DFT results

According to r2SCAN+rVV10, Ag3Sn4Te8 (space group C2/m, no. 12) has an average Bader volume per Ag atom of 20.6 Å^3, an average Bader volume per Sn atom of 22.4 Å^3 and an average Bader volume per Te atom of 35.0 Å^3.

At the r2SCAN+rVV10 level, C12H36Cl2MoP4 (space group I-42m) shows a shortest C–H bond length of 1.09 angstrom, a shortest C–P bond length of 1.83 angstrom and a shortest Mo–Cl bond length of 2.48 angstrom.